PbCN2 (space group Pnma) by r2SCAN+rVV10 -> average Bader volume per Pb atom 22.9 Å³, average Bader volume per C atom 6.8 Å³, average Bader volume per N atom 16.2 Å³
ZrTi4N6 (space group Cmcm) by r2SCAN -> average Bader volume per Zr atom 10.4 Å³, average Bader volume per Ti atom 7.5 Å³, average Bader volume per N atom 11.8 Å³
BaPdCuSi2 (space group I-4m2) by r2SCAN -> average Bader volume per Ba atom 23.4 Å³, average Bader volume per Pd atom 20.5 Å³, average Bader volume per Cu atom 15.3 Å³, average Bader volume per Si atom 19.2 Å³
SrCaLa2Co (space group P4/mmm) by r2SCAN -> average Bader volume per Sr atom 33.1 Å³, average Bader volume per Ca atom 19.8 Å³, average Bader volume per La atom 41.9 Å³, average Bader volume per Co atom 37.0 Å³
C12H11Cl2HgNOS (space group P-1) by r2SCAN+rVV10 -> average Bader volume per N atom 9.0 Å³, average Bader volume per H atom 6.4 Å³, average Bader volume per Hg atom 22.0 Å³, average Bader volume per C atom 10.7 Å³, average Bader volume per O atom 14.4 Å³, average Bader volume per S atom 23.9 Å³
Ag2Au2Sn (space group P4/mbm) by r2SCAN -> average Bader volume per Ag atom 17.2 Å³, average Bader volume per Au atom 20.7 Å³, average Bader volume per Sn atom 22.1 Å³
Ag2Au9Zn4 (space group P-3m1) by r2SCAN -> average Bader volume per Ag atom 17.5 Å³, average Bader volume per Au atom 19.9 Å³, average Bader volume per Zn atom 12.2 Å³
Rb2Mo(IO3)6 (space group R-3) by r2SCAN -> average Bader volume per Rb atom 24.8 Å³, average Bader volume per Mo atom 10.4 Å³, average Bader volume per I atom 16.9 Å³, average Bader volume per O atom 15.5 Å³
BaSr7Mn3Ti5O24 (space group Cm) by r2SCAN+U -> average Bader volume per Ba atom 19.5 Å³, average Bader volume per Sr atom 15.2 Å³, average Bader volume per Mn atom 6.7 Å³, average Bader volume per Ti atom 6.6 Å³, average Bader volume per O atom 12.0 Å³
SrSc2Te4 (space group Pnma) by r2SCAN+rVV10 -> average Bader volume per Sr atom 20.3 Å³, average Bader volume per Sc atom 11.9 Å³, average Bader volume per Te atom 42.6 Å³
BiCdIrO6 (space group P-31c) by r2SCAN -> average Bader volume per Bi atom 14.7 Å³, average Bader volume per Cd atom 14.8 Å³, average Bader volume per Ir atom 10.8 Å³, average Bader volume per O atom 13.1 Å³
Ba6Pt2Au (space group P-31m) by r2SCAN+rVV10 -> average Bader volume per Ba atom 46.7 Å³, average Bader volume per Pt atom 43.2 Å³, average Bader volume per Au atom 46.9 Å³
BaCaBe2(BO3)2F2 (space group P-3c1) by r2SCAN -> average Bader volume per Ba atom 22.4 Å³, average Bader volume per Ca atom 11.6 Å³, average Bader volume per Be atom 1.3 Å³, average Bader volume per B atom 1.5 Å³, average Bader volume per O atom 14.6 Å³, average Bader volume per F atom 12.7 Å³
KNa3Zr2Se6 (space group C2/m) by r2SCAN+rVV10 -> average Bader volume per K atom 18.5 Å³, average Bader volume per Na atom 9.7 Å³, average Bader volume per Zr atom 13.8 Å³, average Bader volume per Se atom 37.1 Å³
CrSnSbO6 (space group P-31c) by r2SCAN+U -> average Bader volume per Cr atom 7.5 Å³, average Bader volume per Sn atom 10.1 Å³, average Bader volume per Sb atom 8.8 Å³, average Bader volume per O atom 12.2 Å³
Cu2MnSiSe4 (space group Pmn21) by r2SCAN -> average Bader volume per Cu atom 15.2 Å³, average Bader volume per Mn atom 15.2 Å³, average Bader volume per Si atom 9.2 Å³, average Bader volume per Se atom 29.7 Å³